Simulation summary

Cu in Fm-3m, ordered alloy with In on 1 of 16 Cu sites, neutral Cu15In cell of symmetry Im-3m, in tension along [110], other stresses relaxed by r²SCAN => tensile stress (true) at 1% extension 1.21 GPa, tensile stress (true) at 2.5% extension 2.63 GPa, tensile stress (true) at 5% extension 3.95 GPa, tensile stress (true) at 6.2% extension 4.11 GPa, tensile stress (true) at 7.5% extension 4.01 GPa, tensile stress (true) at 10% extension 2.85 GPa
indium phosphide (InP) in F-43m, ordered alloy with N substituting for 1 of 8 P atoms, F-43m In8P7N cell, zero net charge, [111] tensile loading, transverse and shear stresses relaxed by RPBE => tensile stress (true) at 1% extension 0.98 GPa, tensile stress (true) at 2.5% extension 2.42 GPa, tensile stress (true) at 5% extension 4.64 GPa, tensile stress (true) at 6.2% extension 5.62 GPa, tensile stress (true) at 7.5% extension 6.49 GPa, tensile stress (true) at 8.1% extension 6.66 GPa
InAs in F-43m, in uniaxial strain normal to (100), lateral lattice held by r²SCAN => tensile stress (true) at 18% extension 11.5 GPa, tensile stress (true) at 21% extension 12.7 GPa, tensile stress (true) at 24% extension 13.7 GPa, tensile stress (true) at 27% extension 14.4 GPa, tensile stress (true) at 30% extension 15.0 GPa, tensile stress (true) at 33% extension 15.3 GPa
cubic Ag in Fm-3m, stretched along [111], otherwise unconstrained by PBEsol (remark: past the first instability in r2SCAN) => tensile stress (true) at 10% extension 10.8 GPa, tensile stress (true) at 12.5% extension 12.3 GPa, tensile stress (true) at 15% extension 13.4 GPa, tensile stress (true) at 17.5% extension 14.2 GPa, tensile stress (true) at 20% extension 14.6 GPa, tensile stress (true) at 22.5% extension 14.8 GPa
Ru in P63/mmc, ordered alloy with S on 1 of 16 Ru sites, neutral Ru15S cell of symmetry Pm, in tension along [0001], other stresses relaxed by r²SCAN (remark: the cell distorts with no load, and only one orientation of that was followed) => tensile stress (true) at 10% extension 28.9 GPa, tensile stress (true) at 12.5% extension 24.5 GPa
RhAl in Pm-3m, in tension along [110], other stresses relaxed by PBEsol => tensile stress (true) at 1% extension 2.91 GPa, tensile stress (true) at 2.5% extension 7.04 GPa, tensile stress (true) at 5% extension 13.2 GPa, tensile stress (true) at 7.5% extension 18.5 GPa
ZrN in Fm-3m, under a constant hydrostatic pressure of 4 GPa, in tension along [111], other stresses relaxed, stress and strain counted from the hydrostatic state by RPBE => tensile stress (true) at 1% extension 3.07 GPa, tensile stress (true) at 2.5% extension 7.67 GPa, tensile stress (true) at 5% extension 15.2 GPa, tensile stress (true) at 7.5% extension 22.8 GPa, tensile stress (true) at 10% extension 30.3 GPa, tensile stress (true) at 12.5% extension 37.6 GPa
tetragonal barium titanium oxide (BaTiO3) in P4mm, tetragonal perovskite cell, [101] tension, otherwise stress-free by RPBE (remark: in r2SCAN the structure is unstable, or nearly so, even before it's strained; the structure may change to another form before the highest stress) => tensile stress (true) at 1.38% extension 0.45 GPa, tensile stress (true) at 1.75% extension 0.68 GPa, tensile stress (true) at 2.5% extension 1.17 GPa, tensile stress (true) at 3.8% extension 1.86 GPa, tensile stress (true) at 4.4% extension 2.15 GPa, tensile stress (true) at 5% extension 2.43 GPa
cubic niobium nitride (NbN) in Fm-3m, uniaxial strain εzz, z ⊥ (110), εxx = εyy = εxy = 0 by PBEsol (remark: in r2SCAN the structure is unstable, or nearly so, even before it's strained) => tensile stress (true) at 1.2% extension 5.83 GPa, tensile stress (true) at 3% extension 13.8 GPa, tensile stress (true) at 6% extension 24.3 GPa, tensile stress (true) at 9% extension 32.0 GPa, tensile stress (true) at 12% extension 36.9 GPa, tensile stress (true) at 15% extension 39.7 GPa
tetragonal SiO2 in P4_2/mnm, rutile structure, uniaxial tensile stress along [100] by RPBE => tensile stress (true) at 1% extension 2.83 GPa, tensile stress (true) at 2.5% extension 6.80 GPa, tensile stress (true) at 5% extension 12.7 GPa, tensile stress (true) at 7.5% extension 17.6 GPa, tensile stress (true) at 10% extension 21.1 GPa
tetragonal tin oxide (SnO2) in P4_2/mnm, rutile structure, uniaxial tensile stress along [110] by RPBE (remark: past the first instability in r2SCAN) => tensile stress (true) at 10% extension 16.7 GPa, tensile stress (true) at 12.5% extension 17.6 GPa, tensile stress (true) at 13.6% extension 17.8 GPa, tensile stress (true) at 15% extension 17.5 GPa, tensile stress (true) at 17.5% extension 16.9 GPa
Ag3Sn in Pmmn, D0a structure, axes b < c < a, in tension along [001], other stresses relaxed by RPBE => tensile stress (true) at 15% extension 3.54 GPa
PtSi in Pnma, MnP-type structure, axes b < a < c, in tension along [100], other stresses relaxed by RPBE (remark: in r2SCAN the structure is unstable, or nearly so, even before it's strained) => tensile stress (true) at 15% extension 8.36 GPa, tensile stress (true) at 17.5% extension 8.19 GPa
orthorhombic molybdenum carbide (Mo2C) in Pbcn, ζ-Fe2N structure type, a < c < b setting, uniaxial tensile stress along [001] with all other stress components relaxed to zero by r²SCAN (remark: past the first instability in r2SCAN) => tensile stress (true) at 15% extension 35.3 GPa, tensile stress (true) at 17.5% extension 36.3 GPa, tensile stress (true) at 20% extension 36.9 GPa, tensile stress (true) at 22.5% extension 36.9 GPa, tensile stress (true) at 25% extension 36.3 GPa, tensile stress (true) at 27.5% extension 34.7 GPa
IrSi in Pnma, MnP-type structure, axes b < a < c, in tension along [010], other stresses relaxed by PBEsol => tensile stress (true) at 1% extension 0.80 GPa, tensile stress (true) at 2.5% extension 1.47 GPa, tensile stress (true) at 5% extension 2.30 GPa, tensile stress (true) at 7.5% extension 3.44 GPa, tensile stress (true) at 10% extension 5.10 GPa, tensile stress (true) at 12.5% extension 7.22 GPa
hexagonal vanadium aluminum carbide (V2AlC) in P6_3/mmc, MAX phase, [2-1-10] uniaxial tension, transverse stresses relaxed by RPBE => tensile stress (true) at 1% extension 2.80 GPa, tensile stress (true) at 2.5% extension 6.70 GPa, tensile stress (true) at 5% extension 12.5 GPa, tensile stress (true) at 7.5% extension 17.3 GPa, tensile stress (true) at 10% extension 21.2 GPa, tensile stress (true) at 12.5% extension 24.2 GPa
tetragonal intermetallic NbAl3 in I4/mmm, TiAl3-type (D022) structure, pulled in tension along [001] under a constant hydrostatic pressure of 4 GPa, other stresses allowed to relax, with stress and strain zeroed at the pressurized state by PBEsol => tensile stress (true) at 15% extension 30.4 GPa
VC in Fm-3m, in tension along [111], other stresses relaxed by RPBE (remark: past the first instability in r2SCAN) => tensile stress (true) at 25% extension 70.0 GPa, tensile stress (true) at 27.5% extension 72.6 GPa, tensile stress (true) at 30% extension 74.5 GPa, tensile stress (true) at 32.5% extension 75.8 GPa, tensile stress (true) at 35% extension 76.3 GPa, tensile stress (true) at 37.5% extension 75.6 GPa
W in Im-3m, ordered alloy with Ca substituting for 1 of 16 W atoms, charge-neutral W15Ca cell with Pm-3m symmetry, uniaxial tensile loading along [100], all other stress components relaxed to zero by PBEsol => tensile stress (true) at 13.9% extension 26.7 GPa, tensile stress (true) at 15% extension 26.5 GPa, tensile stress (true) at 16.2% extension 25.8 GPa, tensile stress (true) at 17.5% extension 25.2 GPa
cubic hafnium nitride (HfN) in Fm-3m, stretched along [111], otherwise unconstrained by PBEsol (remark: past the first instability in r2SCAN) => tensile stress (true) at 20% extension 61.3 GPa, tensile stress (true) at 22.5% extension 68.0 GPa, tensile stress (true) at 25% extension 74.2 GPa, tensile stress (true) at 27.5% extension 79.7 GPa, tensile stress (true) at 30% extension 84.7 GPa, tensile stress (true) at 32.5% extension 89.1 GPa
gallium arsenide (GaAs) in F-43m, ordered alloy with Se substituting for 1 of 8 As atoms, F-43m Ga8As7Se cell, zero net charge, [111] tensile loading, transverse and shear stresses relaxed by RPBE => tensile stress (true) at 12.1% extension 7.20 GPa, tensile stress (true) at 12.5% extension 7.21 GPa, tensile stress (true) at 13.1% extension 7.05 GPa, tensile stress (true) at 13.8% extension 6.87 GPa, tensile stress (true) at 15% extension 6.90 GPa
cubic intermetallic CoAl in Pm-3m, tensile axis [111], superimposed isotropic tension held at 2 GPa, remaining stresses relaxed, with the hydrostatically expanded crystal as the stress and strain reference by RPBE => tensile stress (true) at 30% extension 24.0 GPa, tensile stress (true) at 32.5% extension 23.5 GPa
Ti2AlN in P63/mmc, MAX-phase structure, in tension along [10-10], other stresses relaxed by RPBE => tensile stress (true) at 15% extension 20.8 GPa, tensile stress (true) at 17.5% extension 21.5 GPa, tensile stress (true) at 20% extension 22.0 GPa, tensile stress (true) at 22.5% extension 22.0 GPa, tensile stress (true) at 25% extension 22.0 GPa, tensile stress (true) at 27.5% extension 21.9 GPa
cubic nickel silicide (NiSi2) in Fm-3m, C1 (fluorite) structure, fully relaxed tensile deformation in the [111] direction by r²SCAN => tensile stress (true) at 1% extension 2.45 GPa, tensile stress (true) at 2.5% extension 5.53 GPa, tensile stress (true) at 5% extension 9.37 GPa, tensile stress (true) at 7.5% extension 12.3 GPa, tensile stress (true) at 10% extension 15.5 GPa, tensile stress (true) at 12.5% extension 18.3 GPa
cubic gallium antimonide (GaSb) in F-43m, stretched along [111], otherwise unconstrained by PBEsol => tensile stress (true) at 1% extension 0.94 GPa, tensile stress (true) at 2.5% extension 2.32 GPa, tensile stress (true) at 5% extension 4.42 GPa, tensile stress (true) at 7.5% extension 6.24 GPa, tensile stress (true) at 10% extension 7.79 GPa, tensile stress (true) at 12.5% extension 8.93 GPa
tetragonal intermetallic ZrAl3 in I4/mmm, D0₂₃ type, tensile loading in the [100] direction under uniaxial stress by PBEsol (remark: past the first instability in r2SCAN) => tensile stress (true) at 12.5% extension 18.0 GPa, tensile stress (true) at 15% extension 19.6 GPa, tensile stress (true) at 17.5% extension 20.5 GPa, tensile stress (true) at 20% extension 20.7 GPa, tensile stress (true) at 20.6% extension 20.6 GPa
titanium nitride (TiN) in Fm-3m, ordered alloy with W substituting for 1 of 8 Ti atoms, neutral Ti7WN8 cell of symmetry Fm-3m, in tension along [100], other stresses relaxed by r²SCAN => tensile stress (true) at 13.6% extension 34.0 GPa, tensile stress (true) at 15% extension 33.8 GPa, tensile stress (true) at 17.5% extension 32.8 GPa
Ga2O3 in C2/m, β-gallia-type structure, axes b < c < a, β = 104°, in uniaxial strain normal to (010), lateral lattice held by RPBE (remark: past the first instability in r2SCAN) => tensile stress (true) at 24% extension 25.8 GPa
cubic ruthenium silicide (RuSi) in Pm-3m, uniaxial strain εzz, z ⊥ (100), εxx = εyy = εxy = 0 by r²SCAN (remark: run without spin, though a magnetic state lies lower at the highest stress; past the first instability in r2SCAN) => tensile stress (true) at 48% extension 47.7 GPa, tensile stress (true) at 51% extension 47.0 GPa
Cu3Sn in Pmmn, D0a structure, axes b < c < a, in tension along [100], other stresses relaxed by r²SCAN => tensile stress (true) at 1% extension 1.13 GPa, tensile stress (true) at 2.5% extension 2.43 GPa, tensile stress (true) at 5% extension 4.24 GPa, tensile stress (true) at 7.5% extension 5.19 GPa, tensile stress (true) at 8.8% extension 5.70 GPa, tensile stress (true) at 10% extension 5.92 GPa
TiAl in P4/mmm, L10 structure, in tension along [110], other stresses relaxed by PBEsol (remark: past the first instability in r2SCAN) => tensile stress (true) at 16.2% extension 9.90 GPa, tensile stress (true) at 17.5% extension 8.71 GPa
cubic BAs in F-43m, uniaxial tension along [111] superimposed on a constant hydrostatic pressure of 4 GPa, other stress components relaxed, stress and strain relative to the hydrostatic state by r²SCAN => tensile stress (true) at 15% extension 32.7 GPa, tensile stress (true) at 17.5% extension 32.3 GPa, tensile stress (true) at 20% extension 28.3 GPa